DFT results

With SevenNet-l3i5 (machine-learned potential), we obtain for the (010) surface of TiHf₄C₂N₃ (No. 71) (9.0 Å thin film) a surface energy of 1.49 J m⁻².